Within LAK on r²SCAN geometries, an O atom (bonded to 1 Ga and 2 Zn; 2.54 Å from the defect) at interstitial H (charge -1; as H on metal; nearest metals Zn at 1.6 Å, Zn at 1.7 Å, Zn at 2.8 Å, Zn at 3.1 Å and Zn at 3.2 Å) in amorphous gallium-zinc oxide (1:5 Ga:Zn) (remark: such values missed their lab check; a learned potential made the glass; usually not the lowest form at this charge; includes a lasting rearrangement of the glass; the sign means little, as η is near 1) is found to have a quadrupole coupling C_Q of ¹⁷O of -4.03 MHz.

An O atom (neighbours Ga at 1.78 Å (which has 4 O), Ga at 1.79 Å (4 O); 2.94 Å from the defect) at interstitial H (charge -1; as H on metal; nearest metals Ga at 1.5 Å, Ga at 2.7 Å, Ga at 2.8 Å, Ga at 3.2 Å and Zn at 3.3 Å) in a-InGaZnO<sub>4</sub> at a low density of 5.53 g/cm³ was studied in r²SCAN ΔSCF (remark: not checked against measurements; a learned potential made the glass; usually not the lowest form at this charge; includes a lasting rearrangement of the glass; without the cell's charged background, about 0.2 eV higher per unit of positive charge), where its core-level O 1s binding-energy shift (relative to its element's mean in the defect-free film) equals -0.85 eV.

A C atom (in C6H17HfN3; bonded to 3 H and N; one of 5 alike) of the adsorbed product of the step O-Hf(NMe2)3* + O → O-Hf(NMe2)2(NMeCH2)* + OH (earlier: Hf(NMe2)4 binds at O-H and loses NMe2 as HNMe2) on hydroxylated (-111) face of monoclinic-phase HfO<sub>2</sub> bearing 2.3 terminal and 2.3 bridging OH groups per square nanometer (θ = 0.76 nm⁻²) was studied in r²SCAN ΔSCF on r²SCAN+rVV10 geometries (remark: its lab check passed, but had no case like this; the product may have lower forms), where its core-level C 1s binding energy (from the vacuum level of the adsorbate-free surface, calibrated to one measured line) equals 290.66 eV.

the loss of H⁺ from the neutral complex [Au(CH<sub>2</sub>N<sub>5</sub>)(H<sub>2</sub>O)] to give [Au(CH<sub>2</sub>N<sub>5</sub>)(OH)]⁻ in water (ligand, in any protonation state: 5-aminotetrazolate) was studied in ωB97M-V/SMD//B3LYP-D4 with 12 explicit outer waters (remark: this method missed its lab check; the method's mean absolute error on like measurements is 1.6 log units), where its pKa at 25 °C equals 6.5 and its standard Gibbs energy of reaction at 25 °C equals 36.9 kJ/mol.